- LiTi2CoIr2Al2 (space group P-4m2): r²SCAN plasma energy ħω_p 3.01 eV, vF,rms 2.82 ×10⁵ m/s, ρλ 16.2 ×10⁻¹⁶ Ω m², lowest plasma frequency ωp 2.68 eV, max. plasma freq. 3.16 eV, ρλ product along the best axis 14.4 ×10⁻¹⁶ Ω m²
- strontium zinc arsenide (Sr2ZnAs) (space group Amm2, No. 38): r2SCAN+rVV10 bulk modulus B 41 GPa
- yttrium ruthenium phosphide (YRu4P3) (space group P4/mmm, No. 123): r²SCAN stiffness matrix element C11 338 GPa, stiffness matrix element C12 176 GPa, stiffness matrix element C13 103 GPa, stiffness matrix element C33 265 GPa, stiffness matrix element C44 61.3 GPa, stiffness matrix element C66 167 GPa
- Y-Ru-Sn compound Y3RuSn3 (space group C2/m, No. 12): r²SCAN formation enthalpy -0.7 eV per atom
- Ca-Ni-Cu compound Ca3NiCu8 (space group R-3m, No. 166): r²SCAN reflectance at 450 nm 54 %, reflectance at 550 nm 61 %, reflectance at 633 nm 65 %, reflectance at 650 nm 67 %
- TaCs2SeBr5 (space group I4mm, No. 107): r2SCAN + SOC energy separation of the spin-split valence bands 0.00 meV, conduction-band spin splitting 0.00 meV
- CdCo4O8 (space group C2/m): r2SCAN+U average QTAIM atomic volume of Cd 16.3 Å3, average QTAIM atomic volume of Co 6.9 Å3, average QTAIM atomic volume of O 12.7 Å3
- silver magnesium scandium fluoride (Ag2MgScF7) (space group Imm2, No. 44): r²SCAN c-axis hole mass mh,c 13 m₀, hole mass along the a-axis 19 m₀, effective mass of holes in the b direction 39 m₀
- rubidium platinum hydride (Rb3PtH5) (space group P4/mbm, No. 127): r²SCAN electron occupation of the 4p subshell per rubidium atom 6.0, occupied Rb 4p band center relative to the valence band maximum -10.65 eV, electron occupation of the 5d subshell per platinum atom 9.1, occupied Pt 5d band center relative to the valence band maximum -1.54 eV, electron occupation of the 1s subshell per hydrogen atom 1.4, occupied H 1s band center relative to the valence band maximum -2.22 eV
- La-Ru-In compound LaRuIn4 (space group Cmcm, No. 63): r²SCAN reflectance at 450 nm 53 %, reflectance at 550 nm 58 %, reflectance at 633 nm 58 %, reflectance at 650 nm 58 %
- La-Pt-Zn compound LaPt4Zn (space group Cmmm, No. 65): r²SCAN DOS at the Fermi level (SOC included) 0.46 per eV per atom, atomization energy per atom with SOC 5.20 eV per atom
- Er2Pd2In (space group P4/mbm): r²SCAN shortest Pd–Pd distance 2.78 Å, first-neighbor distance r(Er–Pd) 2.81 Å, first-neighbor distance r(Pd–In) 3.02 Å